Computed values

| formula | space group | case | functional | remark | result | experimental value |
|---|---|---|---|---|---|---|
| Hg₂ZnTe₃ | Cc, No. 9 | - | DFT-r2SCAN | - | κL along the highest-κ direction at 300 K (r2SCAN, BTE) 0.81 W m⁻¹ K⁻¹; r2SCAN lattice thermal conductivity for 50 nm grains normalized to the bulk value at 300 K 54.7 % | - |
| Co₇Ni₃ | Amm2, No. 38 | - | DFT-r2SCAN | - | shear modulus 104 GPa; Young's modulus 269 GPa | - |
| Zn₂OSe | I4̄2d, No. 122 | - | DFT-r2SCAN | - | mean atomic volume 16 Å³/atom | - |
| MnHfCl₆ | P3̄1c, No. 163 | - | Boltzmann equation in r²SCAN+U+rVV10 | - | coherence fraction κC/κL at 300 K (r2SCAN+U, BTE) 9.90 %; avg. phonon Γ/ω (r2SCAN+U+vdW, 300 K) 3.6 % | - |
| CaPbTe₂ | R3̄m, No. 166 | temperature: 300 | DFT-r2SCAN | - | c-axis κ_lat at 300 K from first-principles Boltzmann transport (r²SCAN) 1.40 W m⁻¹ K⁻¹ | - |
| NbCoSi | Pnma, No. 62 | (101) facet, no spin | DFT-r2SCAN | - | vacuum work function 4.0 eV | - |
| SrPd₂Al₅ | P4mm, No. 99 | - | DFT-r2SCAN | - | incompressibility 87 GPa | - |
| CaLaPt₂P₂ | P6̄m2, No. 187 | - | DFT-r2SCAN | - | total magnetic moment per atom 0.0 μB per atom | - |
| diopside (calcium magnesium disilicate) | - | - | DFT-r2SCAN | - | density 3.27 g cm⁻³; ΔE vs. competing phases -16 meV per atom; atomization energy per atom 6.21 eV per atom | density 3.29 g/cm³ (diopside, specific gravity) |
| ordered Mg₀.₅Cd₀.₅SnP₂ | I4̄, No. 82 | - | r²SCAN+rVV10 | - | enthalpy of formation -0.3 eV per atom | - |
| Y₃AlO₆ | R3̄, No. 148 | (112̄3) facet | DFT-r2SCAN | - | surface energy per unit area 1.3 J m-2 | - |
| trimolybdenum heptaantimonide | Im3̄m, No. 229 | - | DFT-r2SCAN | - | shear modulus 57 GPa; Young's modulus 146 GPa | - |
| AcGaO3 | Pm-3m | - | DFT-r2SCAN | - | density 9.33 g cm⁻³; ΔE vs. competing phases -43 meV per atom; atomization energy per atom 5.94 eV per atom | - |
| Cd2ZnTe2S | Cmc21 | (110) surface | r²SCAN+rVV10 | - | surface energy per unit area 0.4 J m-2 | - |
| Sr₅Al₆ | P6̄m2, No. 187 | - | DFT-r2SCAN | - | shear modulus 22 GPa; Young's modulus 55 GPa | - |
| neodymium gallium borate | R32, No. 155 | - | DFT-HSE06 | 4f levels left out | computed VBM–CBM gap 6.6 eV | - |